Formula; Case; Theory; Result
Li/Si co-doped zinc-blende AlN (12.5% Li and 25% Si, as fractions of cation sites); zero stress, one Al30Si12Li6N48 special quasirandom structure (SQS); r²SCAN+rVV10; "Bader charge of Al (average) 2.49 e; Bader charge of Li (average) 0.87 e; Bader charge of Si (average) 3.14 e; Bader charge of N (average) -2.45 e"
Al–Gd co-doped polar o-phase Hf0.5Zr0.5O2 (Pca2_1) with Al on 3.12% and Gd on 3.12% of cation sites, compensated by vacancies on 1.56% of O sites; zero stress, one Hf15Zr15AlGdO63 special quasirandom structure (SQS); r²SCAN+rVV10; "Bader charge of Al (average) 2.58 e; Bader charge of Hf (average) 2.73 e; Bader charge of Zr (average) 2.69 e; Bader charge of Gd (average) 2.21 e; Bader charge of O (average) -1.36 e"
Mg/Si co-substituted AlN in the layered hexagonal phase, kept flat, with cation-site fractions of 8.33% and 8.33%, respectively; epitaxially strained to the (0001) plane of the wurtzite phase at -3% biaxial strain, single Al40Mg4Si4N48 SQS; r²SCAN+rVV10; "Bader charge of Al (average) 2.52 e; Bader charge of Mg (average) 1.69 e; Bader charge of Si (average) 3.19 e; Bader charge of N (average) -2.51 e"
rocksalt-structured AlN with 12.5% of its cation sites taken by Li and 12.5% by P; zero stress, one Al36Li6P6N48 special quasirandom structure (SQS); r²SCAN+rVV10; "Bader charge of Al (average) 2.54 e; Bader charge of P (average) 3.19 e; Bader charge of Li (average) 0.87 e; Bader charge of N (average) -2.41 e"
rocksalt-structured Al0.75Sc0.25N with 8.33% of its cation sites taken by Zn and 8.33% by Ti; zero stress, one Al28Sc12Ti4Zn4N48 special quasirandom structure (SQS); r²SCAN+rVV10; "Bader charge of Al (average) 2.53 e; Bader charge of Sc (average) 1.89 e; Bader charge of Zn (average) 1.15 e; Bader charge of Ti (average) 2.09 e; Bader charge of N (average) -2.22 e"
Pbca ZrO2 with 6.25% Al on the cation sublattice, charge-compensating vacancies on 1.56% of O sites and plane-by-plane dopant filling of adjacent cation planes perpendicular to the polar phase's c axis; fully relaxed Zr30Al2O63 supercell; r²SCAN+rVV10; "Bader charge of Al (average) 2.59 e; Bader charge of Zr (average) 2.69 e; Bader charge of O (average) -1.36 e"